r²SCAN+rVV10 predicts that the band of the skeletal bend at Mo bonded to five C and O (mixed with the skeletal bend at O bonded to C and Hf; the highest in wavenumber of 3 such; one mode per cell) at the reacting site after the step Mo(CO)6 → Mo(CO)5* + CO on HfO₂(1̄11) (monoclinic, hydroxylated, terminal OH 2.3/nm², bridging OH 2.3/nm²) (in-plane cell area of 1.3 nm²) (remark: such values missed their lab check in r2SCAN+rVV10; the product may have lower forms) has a harm. freq. of 655 cm^-1 and an ω_harm (D in place of H) of 656 cm^-1.
r²SCAN+rVV10 gives the band of the umbrella of SiH3 bonded to O (one mode per cell) at the reacting site after the step O-H* + SiH3(NiPr2) → O-SiH3* + HNiPr2 on amorphous SiO2 with 4.1 OH per nm² (1.5 nm² cell) (remark: one small patch, and a learned potential made the glass; the product may have lower forms) a weight of the assigned motion in the band of 54 %.
HSE06 predicts that a C-for-O substitution in PZT 50/50 (Pb₂ZrTiO₆) (space group R3m) (9b site, nearest neighbors 1 Zr + 1 Ti + 1 Pb, mean bond length 2.19 Å, elemental reservoirs with Δμ = 0) (remark: an unsure finite-size correction; not checked against measurements) has a formation energy ΔEf with the Fermi level at the center of the bandgap of 4.87 eV, a q minimizing the formation energy E_f(q) at EF = Eg/2 above the VBM of 6 e and an E_f(q = +6, EF = E_VBM) of -6.92 eV.
ωB97M-V//ωB97X-D3(BJ) predicts that gas-phase elimination of the NCO⁻ anion from BH₂(NCO)⁻ to leave BH₂ (remark: not checked against measurements) has a reaction energy for dissociation at 0 K of 2.66 eV.
HSE06 ΔSCF on r²SCAN+rVV10 geometries gives a Zn atom (in HOZn; bonded to O, and to 3 O of the surface) of the adsorbed product of the step O-ZnEt* + H2O → O-Zn(OH)* + C2H6 (earlier: ZnEt2 binds at O-H and loses Et as C2H6) on InGaZnO₄ (amorphous, 6.9 surface OH per nm²) (0.86 nm⁻² coverage) (remark: its lab check passed, but had no case like this; one small patch, and a learned potential made the glass; the surface is metastable, as it has a lower form; its calibration, in a metal, may not carry over; the product may have lower forms) a Zn 2p3/2 core-level binding energy (CLBE, from the surface's pre-adsorption vacuum level, aligned to one measured peak) of 1026.98 eV.
RPBE at r²SCAN's lattice gives a complex of a N interstitial and a Sb substitutional in diamond cubic silicon (space group Fd3̄m) (Cs-symmetric defect, net charge +1) a N–Si separation averaged over 3 neighbours of the defect's nitrogen atom (64-site supercell, single-k-point sampling) of 1.751 angstrom.
rev-vdW-DF2 predicts that atomic C on the Pd(100) surface (1.6 C atoms/nm², most stable site) (remark: this method missed its lab check on pure metals) has a formation energy of adsorbed carbon from CH₄(g) with 2 H₂(g) as byproduct (negative means exothermic) of 0.77 eV.
r2SCAN gives 30° Shockley partials in boron phosphide (BP) (space group F4̄3m) (Burgers vector 1/6⟨112⟩, line along ⟨110⟩, glide plane (111), core structure: shuffle set, without the glide set's core column, dipole array with cores 15 Å apart) (remark: not checked against measurements) a dislocation core energy per unit length (core radius rc = b), average of the B and P cores of 0.946 eV/Å, a total energy per unit length of dislocation line, E_core + Eel + ESF, B/P core average of 1.501 eV/Å, a prelogarithmic energy factor of 0.300 eV/Å and a ΔV/L, averaged over the B and P cores of 3.0 Å³/Å.
HSE06 predicts that Al2 Ca3 Si2 (space group Immm) (r2SCAN-optimized geometry with lattice parameters a < b < c) has a Sharvin conductance per unit area through the (001) plane of 0.0631 ×10¹⁵ S/m², a Sharvin conductance per unit area through the (100) plane of 0.263 ×10¹⁵ S/m², a Sharvin conductance per unit area through the (010) plane of 0.222 ×10¹⁵ S/m², a Sharvin conductance per unit area through the (110) plane of 0.256 ×10¹⁵ S/m², a Sharvin conductance per unit area through the (101) plane of 0.258 ×10¹⁵ S/m² and a Sharvin conductance per unit area through the (011) plane of 0.218 ×10¹⁵ S/m².
r²SCAN+rVV10 gives rutile-type TiO₂ with 1 Si substituted for Ti per 8 formula units ((101)-oriented film, in-plane lattice fixed to that of SnO₂, space group P1, axes as in undistorted rutile) (remark: not checked against measurements; undoped rutile TiO2 comes out much too soft; includes local shifts around the defects) an average a-axis polar displacement of titanium atoms of 0.029 angstrom, an average polar displacement of Ti along b of 0.005 angstrom and a mean Ti polar displacement along the c axis of 0.000 angstrom.
PBE0-D3(BJ)/SMD//B3LYP-D4 predicts that the aqueous cleavage of the Ga-As bond of Ga(OH)2(H2O)-AsH2 (a cluster model of GaAs) by HCl (3 further explicit waters, etchant at 1 mol/L, its parts already together, direct path with no adduct) (remark: this method missed its lab check; the change with temperature is unreliable; a lower path may exist; the metal has fewer neighbors than in many solids, so may react far more easily than its film; the metal may hold too few waters; ωB97M-V's barriers on metals are below measured ones) has a log10 of the Eyring rate constant per bond (s⁻¹) at 80 °C and 1 M preassociated etchant of 1.0.
r²SCAN+rVV10 predicts that the reaction Zn-O + H2O → Zn-OH + H-O of one molecule with one Zn-O bond in amorphous Zn2SiO4 (at one 1.96 Å bond picked as typical, with the attacked Zn bonded to 4 O, and the leaving O to 1 Si and 2 Zn at angles of 113° and 121° to the bond) (remark: a learned potential made the glass; other bonds change too) has a ZPE correction to the energy of the unreacted molecule next to the bond (relative to the free gas and bare glass) of 0.12 eV, a ZPE(TS) − ZPE(free gas) − ZPE(empty glass) of 0.03 eV and a zero-point contribution to the energy of reaction (referenced to the isolated molecule and pristine glass) of 0.14 eV.
r²SCAN+rVV10 gives lone Pd atom on a substrate-free h-BN monolayer having a divacancy (adsorbed state, relaxed) an electrons lost by Pd according to Bader charge analysis of 0.16 e, a m_Hirshfeld(Pd) of 0.80 Bohr magnetons, a total magnetic moment of 2 Bohr magnetons, a shortest palladium–nitrogen distance of 2.06 angstrom and a shortest palladium–boron distance of 2.08 angstrom.
RPBE predicts that B_i at the Al₃Sc(111)/TiN(111) CSL interface (N-terminated TiN) (Γ = 1/0.87 atoms/nm², 1:4 interface supercell, twisted by 0°, TiN lattice strained -3.4% and -3.4%) (remark: the same calculation in r2SCAN missed its lab check; an idealized interface, with no sites tried inside the TiN; the conductor would break within itself first) has a Rice-Wang change in work of separation per solute atom, solute on the Al₃Sc fracture surface (negative if embrittling) of -0.92 eV.
r²SCAN-D4//ωB97X-D3(BJ) gives the ligand redistribution MoOCl₄(g) + SiH(CH₃)₃(g) → MoH(O)Cl₃(g) + SiCl(CH₃)₃(g) (remark: not checked against measurements) a singlet TS enthalpy relative to isolated reactants (T = 298 K) of 50.7 kJ mol⁻¹.
r2SCAN predicts that S at the hcp Ru Σ7 (213̄0)[0001] symmetric tilt GB (solute swapped for a Ru atom 0.9 Å from the plane of the boundary, one per 0.61 nm² of boundary area) (remark: this method missed its lab check) has an E_seg vs. substitutional solute in bulk Ru (E_seg < 0: segregation favored) of -1.87 eV.
RPBE//rev-vdW-DF2 predicts that the reaction Ti(NH2)Br4* → Ti(NH)Br4* + H* on N/Ti-terminated TiN(100) has an activation barrier relative to the adsorbed reactant of 1.35 eV.
LAK on r²SCAN geometries predicts that a Ga atom (bonded to 4 O; 3.75 Å from the defect) at an O vacancy (charge +2; the missing O was bonded to 4 In; nearest metals In at 2.3 Å, In at 2.3 Å, In at 2.5 Å, In at 2.6 Å and Ga at 3.7 Å) in amorphous multicomponent oxide with In, Ga and Zn cations in a mole ratio of 4:1:1 (remark: such values missed their lab check; a learned potential made the glass) has a nuclear quadrupole coupling constant C_Q of ⁷¹Ga of 16.1 MHz.
r2SCAN predicts that Fe on Ti's site in tetragonal BaTiO3 (space group P4mm) (remark: the perfect host is probably unstable at 0 K; this charge state isn't settled) has an iron Bader net charge at a total defect charge of +2 of 1.94 e.
ωB97M-V//ωB97X-D3(BJ) gives the dissociative (e,2e) reaction of gas-phase SiH₂(OSiH₃) leading to neutral SiH₂ and structurally rearranged SiH₃O⁺ (remark: not checked against measurements) a thermochemical threshold Eth(0 K) of 10.46 eV.
HISS gives a regular Si-Si bond near the interface of SiO2 on relaxed Si0.25Ge0.75(001) (0.7 Å into the Si0.25Ge0.75 from interface 2, total charge +1, reaction: Si-H-Si → Si-Si + H on a nearby anion) (remark: one path at one site in one model; not checked against measurements) a forward energy barrier of 2.12 eV.
ωB97X-D3(BJ) predicts that gaseous Mg(NH2)2⁺ (doublet, cation of: diamidomagnesium) has a length of the shortest bond between central Mg and ligand N of 1.844 angstrom, a maximum Mg–N distance (central atom to ligand) of 2.094 angstrom and a θ_N-Mg-N of 180 degrees.
r2SCAN predicts that a complex of the O self-interstitial and a Si-for-In substitution in bixbyite indium oxide (space group Ia3̄) (charge state -1, at the In site coordinated by 6 O at 2.13–2.23 Å) has a net atomic charge from Bader analysis for one O atom 0.8 Å from the center of the defect of -1.47 e, a net atomic charge from Bader analysis for one O atom 1.9 Å from the center of the defect of -1.50 e, an average partial charge from Bader analysis of 2 oxygen atoms 2.0 Å away from the defect center of -1.50 e, a net atomic charge from Bader analysis for one In atom 2.6 Å from the center of the defect of 1.95 e, an average partial charge from Bader analysis of 2 indium atoms 2.7 Å away from the defect center of 1.94 e and a net atomic charge from Bader analysis for one O atom 3.0 Å from the center of the defect of -1.28 e.
LDA predicts that zinc- and hafnium-codoped wurtzite AlN, with 16.7% and 16.7% of cation sites occupied, respectively ((0001) film, equibiaxial strain -2%, one SQS realization, cell contents Al₃₂Zn₈Hf₈N₄₈) (remark: not checked against measurements) has a low-frequency dielectric constant for E ⊥ c, clamped cell of 9.74 and a clamped static relative permittivity along the c axis of 12.59.
HSE06 on r²SCAN+rVV10 geometries predicts that polar orthorhombic ZrO₂ (S.G. 29, Pca21), 4.69% O site vacancies, uncompensated (unstrained Zr₃₂O₆₁ supercell) (remark: not checked against measurements) has a theoretical band-gap energy (counting any defect levels) of 2.18 eV.
ωB97M-V/C-PCM//B3LYP-D4 gives the aqueous cleavage of the Si-F bond of Si(SiH3)3-F (a cluster model of silicon after a halogen's etch) by acid hydrolysis with H3O⁺ (no further explicit waters, etchant at 1 mol/L, direct path with no adduct) (remark: this method missed its lab check; with so few waters the separated reactants lie too high, so the etchant seems too reactive) a Gibbs free energy of the reactant complex relative to the separated reactants at 25 °C of 18.0 kJ mol⁻¹, an activation free energy with respect to the isolated reactants at 25 °C (Si–F scission with Si–O formation and H transfer) of 162.6 kJ mol⁻¹ and a Gibbs free energy of the product complex relative to the separated reactants at 25 °C of 52.7 kJ mol⁻¹.
B2GP-PLYP-D3(BJ)//ωB97X-D3(BJ) predicts that the gas-phase dissociative electron attachment e⁻ + ZrMeF2 → ZrMeF⁻ + F (remark: not checked against measurements; spin-contaminated) has a thermochemical threshold Eth(0 K) of 6.18 eV.
r²SCAN ΔSCF on r²SCAN+rVV10 geometries predicts that a Cl atom (in Cl3Hf; bonded to Hf, and to Zn of the surface) of reacted HfCl4 (split into Cl3Hf (on F, O and Zn) and Cl (on Zn)) on fluorinated wurtzite ZnO(10-10), with 11.9 F per nm² (0.75 nm⁻² coverage) (remark: its lab check passed, but had no case like this; the surface is metastable, as it has a lower form; other products may be lower) has a Cl 2p3/2 core-level binding energy (CLBE, from the surface's pre-adsorption vacuum level, aligned to one measured peak) of 205.87 eV.
ωB97M-V//PBE0-D3(BJ) gives the gas-phase reaction Al(OMe)3 + HF → AlF(OMe)2 + MeOH (remark: not checked against measurements) a ΔH(298 K) of reaction of -46.6 kJ mol⁻¹, a Gibbs free energy of reaction at 298 K and 1 bar of -55 kJ mol⁻¹, a Gibbs free energy of reaction at 500 K and 1 bar of -62 kJ mol⁻¹ and a Gibbs free energy of reaction at 700 K and 1 bar of -69 kJ mol⁻¹.
optB88-vdW//rev-vdW-DF2 gives SiH₂I* on Co/Si-terminated CoSi(100) (remark: the same calculation in rev-vdW-DF2 missed its lab check) a formation energy relative to SiH₄(g), HI(g) and H₂(g) of -2.54 eV.
PBEsol on HSE06 geometries gives a C-for-N substitution in β-silicon nitride (space group P6₃/m) (charge 0, spin 1/2, on the N site with 3 Si at a mean 1.73 Å, about C3h symmetry, nucleus: N with 3 Si at 1.73 Å, 5.79 Å from the atom with the most spin, mean of 2 alike) a ¹⁴N isotropic hyperfine coupling constant of 0.32 MHz, a nitrogen-14 anisotropic hyperfine parameter (A∥ − a)/2 of 0.32 MHz, a ¹⁴N nuclear quadrupole coupling constant of -2.10 MHz and a Voronoi spin population of the atom of 0.006 electrons.
HSE06-D3//r²SCAN+rVV10 gives CoCp2 adsorbed on 4H-SiC(0001), with one OH on each top Si atom (coverage 1.02 per nm², intact) (remark: not checked against measurements; the gap nearly closes, so it's sensitive to the cell and method; an idealized termination) an Ead (negative values indicate attraction to the surface) of -0.54 eV.